According to rVV10, neutral V_{Te} (site 8 of 8) in BiSb5SeTe8 in P1 (30-site supercell, all Δμ = 0 relative to the elemental phases) has a formation energy of 1.62 eV. At the DFT-r2SCAN level, lithium zinc orthogermanate in Pmn21 shows a lattice constant a of 6.229 Å, a lattice constant b of 5.465 Å and a lattice constant c of 5.025 Å. At the PET-OMat-S (machine-learned potential) level, Bi substituting for In (site 1 of 6) in AgIn6Au5Sn3 in P1 (1 in 12) shows a substitution energy of 0.43 eV. According to PET-OMat-S (machine-learned potential), SrZn2InGa in I4mm has a formation energy of -0.31 eV/atom. According to evGW0@r²SCAN, Se substituting for S (site 2 of 2) in MgZnS2 in Pna21 (1 in 16) has a calculated widest gap near the Fermi level of 4.628 eV and a calculated gap between filled and empty levels of 4.628 eV. According to DFT-HSE06, a (010)-oriented surface of magnesium ditelluride in Pnnm (film thickness 7.0 Å) has a mean distance to the nearest neighbour of 2.784 Å, a distance between the film's outermost nuclei of 5.276 Å and a shortest distance between two atoms of 2.747 Å. According to HISS, a (110)-oriented surface of K3NbO2S2 in Fmm2 (film thickness 10.3 Å) has a calculated band gap of 4.12 eV. According to DFT-HSE06, a (100)-oriented surface of Ti2VO6 in Pnnm (film thickness 9.3 Å) has a largest spin moment on one atom of 1.532 μB. At the DD-RSH-CAM level, Sc_{Cu} in chalcopyrite copper indium ditelluride (1 of 8 replaced) (remark: doubtful) shows a net spin moment of the cell of 0.000 μB and a largest spin moment on one atom of 0.002 μB. According to DFT-r2SCAN, WPd4 in R-3m has a volume of 15.0 Å³/atom. At the DFT-HSE06 level, a (100)-oriented surface of In5GaSb6 in C2 (film thickness 6.8 Å) shows a calculated smallest direct gap of 0.774 eV. At the r²SCAN+SOC level, the (100) surface of YAu2Ga2 in P4/nmm (4.3 Å film) (remark: doubtful: the cells may differ in a second way, such as a distortion that only some of them made, so their differences needn't come from the stated change) shows a density of states within about 0.2 eV of the Fermi level of 0.652 states/eV per atom.